Calculations on the C_Al–La_Al pair in α-aluminum(III) oxide (charge -2, spin 1/2, about C1 symmetry, nucleus: C with 2 O at 1.41 to 1.43 Å, 1 Al at 2.11 Å and 1 La at 2.78 Å, part of the defect and with the most spin) with r2SCAN on HSE06 geometries (remark: in a test radical the isotropic part was over 25% off the all-electron value) yield a carbon-13 contact hyperfine coupling of 312 MHz and a dipolar part of the ¹³C hyperfine interaction, (A∥ − A_iso)/2 of 87.2 MHz.

Calculations on the band of the C-H stretch of CH3 bonded to Mo and Si (the 3rd highest in wavenumber of 3 such; one mode per cell) at the reacting site after the step SiHMe3 → SiMe3* + H* on clean (110) surface of molybdenum (slab model with a cell area of 1.1 nm²) with r2SCAN+rVV10 (remark: such values missed their lab check in r2SCAN+rVV10; the product may have lower forms) yield a harmonic frequency ω of 2589 1/cm, an anharmonic wavenumber ν̃_anh (Morse approximation) of 2459 1/cm and a harmonic wavenumber ν̃ of the deuterated analogue (D instead of H) of 1891 1/cm.